r2SCAN ΔSCF on HSE06 geometries predicts that an O atom (bonded to 1 H at 1.00 Å, 1 Zn at 1.97 Å, 1 Ga at 2.02 Å and 1 In at 2.35 Å; bonded to the added H; 1.6 Å into the amorphous In3GaZn2O8 from the interface) at an O vacancy with added H (charge +3; 0.9 Å into the amorphous In3GaZn2O8 from the interface) in a stack of amorphous Al2O3 on an amorphous In3GaZn2O8 substrate (remark: atoms' shifts narrowly missed their lab check; one small model of the interface; includes a wider rearrangement of the stack; atoms move off their sites; the passivant doesn't stay bonded at the defect) has a core-level O 1s binding-energy shift (relative to the mean line inside the amorphous In3GaZn2O8 without the defect) of 2.11 eV.
ωB97M-V/SMD//B3LYP-D4 gives the aqueous cleavage of the In-As bond of In(OH)2(H2O)-AsH2 (a cluster model of InAs) by OH⁻ (1 further explicit water, etchant at 1 mol/L, hydrolysis) (remark: this method missed its lab check; includes the metal's uptake of water; the metal may hold too few waters; with so few waters the separated reactants lie too high, so the etchant seems too reactive) an electronic energy of the reactant complex relative to the separated reactants of -114.6 kJ/mol, an electronic energy of the first transition state relative to the separated reactants (In-As breaks) of 0.2 kJ/mol, an electronic energy of the intermediate relative to the separated reactants (with the bond broken and no new group other than water on the metal) of -4.6 kJ/mol, an electronic energy of the second transition state relative to the separated reactants (H transfer) of 20.1 kJ/mol and an electronic energy of the product complex relative to the separated reactants of -53.3 kJ/mol.
PBEsol on r2SCAN+rVV10 geometries predicts that a short-circuited Ru(0001)/ZrO2(111)/Ru(0001) capacitor with a polar Pca2_1 film (6 cation planes thick, hcp Ru strained to fit the film, abrupt single-domain model, polarization counted from cubic fluorite, with 1/2 O removed for each outermost cation at its top interface, at the top electrode) (remark: the same calculation in r2SCAN+rVV10 missed its lab check; includes any change in the interface's bonding) has a change in the electron barrier on polarization switching (pointing away from the electrode minus toward it) of 0.00 eV.
DFT-r2SCAN gives an In atom (bonded to 6 O; 3.74 Å from the defect) at interstitial H (charge -1; as H on metal; nearest metals Zn at 1.6 Å, In at 1.9 Å, Ga at 2.5 Å, Ga at 3.0 Å and Ga at 3.4 Å) in In-Ga-Zn oxide (amorphous, 1:1:2 metal atomic ratio) (remark: not checked against measurements; a learned potential made the glass; usually not the lowest form at this charge; includes a lasting rearrangement of the glass; without the cell's charged background, about 0.2 eV higher per unit of positive charge; with the core hole its sign may differ) an initial-state In 1s binding-energy shift (relative to its element's mean in the defect-free film) of 0.09 eV and an initial-state In 1s binding-energy shift (relative to the same atom without the defect) of 0.11 eV.
DD-r2SCAN gives substitutional Se on the N site in 2H-aluminium nitride (total spin moment of 0 μB in the +1 charge state and 1 μB in the 0 charge state) (remark: such values missed their lab check) a relaxation energy (charge +1, from the geometry of charge 0) of 1.46 eV, a Huang Rhys factor (charge +1, from the geometry of charge 0) of 27, an effective phonon energy (charge +1, along the +1/0 configuration coordinate) of 50 meV, an effective phonon energy (charge 0, along the +1/0 configuration coordinate) of 53 meV and an emission width at 0 K (hole capture at charge 0) of 0.69 eV.
one-shot HSE06 on r2SCAN+rVV10 orbitals and geometries gives a free-standing (001) film of 6 cation layers cut from tetragonal (P42/nmc) Hf0.5Zr0.5O2 (indexed on a 3.6 × 3.6 × 5.2 Å cell, Hf and Zr in alternate planes, with 1 × (3 O replaced by 2 N) on each face per 26 Å² cell) (remark: not checked against measurements; the film left that phase as it relaxed, and what it became depends on the search; the bare film is only metastable) an energy change from the bare film (per 3 O replaced by 2 N, taking up NH3 and giving off H2O, negative if favorable) of 4.732 eV.
r2SCAN+rVV10 on rev-vdW-DF2 geometries gives an ordered monolayer of the aminosilane C10H16F9NSi (O-H* + R-SiMe2(NMe2) → O-SiMe2R* + HNMe2, R = 1H,1H,2H,2H-perfluorohexyl) on α-quartz SiO2(0001) slab with a geminal hydroxyl coverage of 9.7 OH/nm² (1.95 molecules/nm², 2 per cell) (remark: not checked against measurements) a reaction energy per molecule (from the uncoated surface and the gas, negative if favourable) of -0.97 eV.
PBEsol ΔSCF on r2SCAN geometries predicts that substitutional Sc on the Hf site neighboring substitutional S on the O site in m-hafnium(IV) oxide (charge +1, on the O site with 3 Hf at 2.04 to 2.14 Å, atom: S with 1 O at 1.70 Å, 1 Sc at 2.46 Å and 5 Hf at 2.50 to 3.34 Å, part of the defect) (remark: such values missed their lab check, which had only other elements) has a core-level S 2p binding-energy shift (relative to S on O's site at charge 0) of 2.60 eV.